Simulation summary

compound, space group, system, method, remark, surface energy [J/m²]
ordered Rb0.5K1.5NaAs(11-20) surface, "P3m1, #156", 8.0 Å film, DFT-LDA, doubtful: it includes the strain energy of another functional's geometry, 0.38
clinopyroxene CaFeGe2O6(001) surface, -, 10.4 Å film, DFT (PBEsol), -, 0.82
FeN2, Pnnm, "(010) surface, 9.1 Å film", TM, doubtful: it includes the strain energy of another functional's geometry, 1.86
NiCu3Al(11-20) surface, "R3m, #160", 6.5 Å film, DFT (PBEsol), -, 1.68
Y3Sc2InN6(100) surface, "C2/m, #12", 10.0 Å film, TM, doubtful: it includes the strain energy of another functional's geometry, 2.59
ordered PbS0.25Se0.25Te0.5(010) surface, "Cm, #8", 11.0 Å film, PET-OMAD-S (machine-learned potential), -, 0.43
Sc6GeSe2S3(010) surface, "C2/m, #12", 16.8 Å film, r2SCAN meta-GGA, -, 0.95
Zr4PtAg(110) surface, "P4/mmm, #123", 9.4 Å film, MS-PBEl, doubtful: it includes the strain energy of another functional's geometry, 1.74
La2Pd6B(0001) surface, "P-3m1, #164", 21.2 Å film, GAM, doubtful: it includes the strain energy of another functional's geometry, 0.77
CoNi2Zn(100) surface, "I4/mmm, #139", 5.3 Å film, MACE-MPA-0 (machine-learned potential), -, 1.94
Ta2CoSi2, C2/m, "(100) surface, 8.4 Å film", r2SCAN meta-GGA, -, 2.65
TiSi3C4(010) surface, "Cm, #8", 7.8 Å film, r2SCAN meta-GGA, -, 2.27
KPbP(11-20) surface, "P63mc, #186", 8.3 Å film, DFT (PBEsol), -, 0.47
Ca2FeReO6(010) surface, "P21/c, #14", 11.1 Å film, r2SCAN meta-GGA, doubtful: it includes the strain energy of another functional's geometry, 1.50
LaPd2Ga, P63/mmc, "(10-10) surface, 7.6 Å film", HSE06 hybrid DFT, doubtful: it includes the strain energy of another functional's geometry, 1.34
ordered Zr0.75Ti0.25Rh(110) surface, "P4/mmm, #123", 11.0 Å film, r2SCAN+SOC, doubtful: it includes the strain energy of another functional's geometry, 1.62
WTiSi2C4, P3m1, "(11-20) surface, 4.7 Å film", N12, doubtful: it includes the strain energy of another functional's geometry, 2.07
Cd2SPo(110) surface, "I-42d, #122", 6.7 Å film, MS0, doubtful: it includes the strain energy of another functional's geometry, 0.30
Co5Pt4, I4/mmm, "(100) surface, 7.8 Å film", MEAM (force field), -, 2.18
Nb5In2(100) surface, "C2/m, #12", 9.9 Å film, r2SCAN+SOC, -, 2.00
Mg2BN2Br, C2/c, "(001) surface, 12.2 Å film", HSE12s, doubtful: it includes the strain energy of another functional's geometry, 0.52
WMoGe2, P-6m2, "(11-20) surface, 9.5 Å film", HSE06 hybrid DFT, doubtful: it includes the strain energy of another functional's geometry, 2.29
VRu3(111) surface, "Pm-3m, #221", 6.5 Å film, rMS-RPBEl, doubtful: it includes the strain energy of another functional's geometry, 2.53
WPt2(001) surface, "Cmcm, #63", 4.5 Å film, WC, doubtful: it includes the strain energy of another functional's geometry, 2.40